rSCAN predicts that a (001)-oriented surface of beryllium diphosphide [#14] (10.3 Å slab) (remark: doubtful: it includes the strain energy of another functional's geometry) has a surface energy σ of 1.18 J/m². PBEsol+D3 predicts that a (100)-oriented surface of CdZn2SeTe2 [#119] (8.6 Å slab) has a surface energy σ of 0.47 J/m². DFT (PBEsol) predicts that a (001)-oriented surface of AuAl8 [#139] (8.0 Å slab) has a surface energy σ of 1.10 J/m². DFT (PBEsol) gives a (11-20)-oriented surface of RbCrF6 [#148] (7.5 Å slab) a surface energy σ of 0.08 J/m².